{"formula": "N3W2", "sg": "P63/mmc, no. 194", "case": "pressurized to 6 GPa", "xc": "HSE06+D3(BJ)", "theoretical band gap [eV]": 0.0}
{"formula": "P2Pb3Se6", "sg": "P-3, no. 147", "case": "-1% [1-100] uniaxial strain", "xc": "SevenNet-l3i5 (machine-learned potential)", "energy relative to the unstrained structure [meV atom⁻¹]": 0.195, "longitudinal stress in uniaxial tension (+) or compression (−) [GPa]": -0.206}
{"formula": "Cu2Pt3", "sg": "R-3m, no. 166", "xc": "PBEsol", "remark": "without LO-TO splitting", "highest-frequency Γ mode without LO–TO splitting [cm^-1]": 260}
{"formula": "AsF5Fr2O", "sg": "I4mm, no. 107", "xc": "PET-MAD-S 1.6 (machine-learned potential)", "C44 [GPa]": 3.44, "ν_VRH": 0.373, "longitudinal wave velocity of the polycrystalline aggregate [km/s]": 2.401, "polycrystalline shear wave velocity [km/s]": 1.079, "θD from the mean sound velocity [K]": 131.1}